Simulation summary

Calculations on Bi2 Mn3 O2 Sr2 [I4/mmm] with r²SCAN yield a mean Bader charge (Sr) of 1.51 e, a mean Bader charge (Mn) of 0.83 e, a mean Bader charge (Bi) of -1.29 e and a mean Bader charge (O) of -1.46 e.

With r²SCAN, we obtain for Yb2MgS4 [Fd-3m] a mean Bader charge (Yb) of 1.88 e, a mean Bader charge (Mg) of 1.69 e and a mean Bader charge (S) of -1.36 e.

Calculations on Ba9 Nb10 O30 [P-1] with r²SCAN yield a mean Bader charge (Ba) of 1.57 e, a mean Bader charge (Nb) of 2.55 e and a mean Bader charge (O) of -1.32 e.

Calculations on Br6 Pb1 U1 [C2/c] with r²SCAN+rVV10 yield a mean Bader charge (Pb) of 1.20 e, a mean Bader charge (U) of 2.22 e and a mean Bader charge (Br) of -0.57 e.